DFT results

PBEsol+DMFT predicts that Pb2FeNbO6 [Fm-3m] (ε = +2.4% along [110], all other strain components zero) (remark: not the ground state) has a largest local d moment surviving at long times in the paramagnet of 4.694 μ_B and an instantaneous d-shell moment (maximum over sites) of 4.723 μ_B.
PBEsol gives CaIrCoSi2 [F222] (F222 order) a calculated bandgap energy of 0.00 eV.
r2SCAN gives ScTiSnN [P-6m2] a cell length a of 3.209 Å, a unit-cell parameter c of 13.99 Å, a ρ of 6.002 g/cm3 and a nearest-neighbor distance averaged over all atoms of 2.375 Å.
r2SCAN predicts that La4IrO7 [C2/m] (under 8 GPa) has a D(E) averaged from about 0.4 eV below to about 0.4 eV above E_F of 0.203 states/eV per atom.